Simulation summary

Ba2TiSnO6 (Pmm2), +2.4% biaxial strain in the (100) plane; MACE-MPA-0 (machine-learned potential); strain energy 10.50 meV atom⁻¹; mean biaxial stress (tension positive) 4.701 GPa